Within PBEsol, In2MnSnTe4 in #121 (under biaxial strain of -0.8% in the (001) plane) is found to have an average volume per atom of 28.9 Å³/atom. Within PBE+U, CuCrP2O7 in #5 is found to have an average volume per atom of 11.2 Å³/atom.